Calculated properties

r²SCAN+rVV10 predicts that TlGaSn2Se6 (P1) has a min. optical phonon freq. of 20 cm-1, a wavenumber of the highest vibrational mode at the Brillouin zone center with TO–LO splitting of 266 cm-1 and a Tl vibrational wavenumber (in phase with its own images) of 29 cm-1.

r²SCAN+rVV10 predicts that alpha-PbO2-type calcium chloride has a min. optical phonon freq. of 48 cm-1 and a Reststrahlen band width (Re ε < 0) within 30–330 cm⁻¹ of 75 cm-1.

r²SCAN+rVV10 predicts that γ-cuprous bromide (F-43m) has a min. optical phonon freq. of 141 cm-1, a wavenumber of the highest vibrational mode at the Brillouin zone center with TO–LO splitting of 165 cm-1 and a Cu vibrational wavenumber (in phase with its own images) of 111 cm-1.

r²SCAN+rVV10 predicts that Sr3CaBr8 (Pm-3m) has a min. optical phonon freq. of -29 cm-1 and a frequency of the highest phonon mode of 188 cm-1.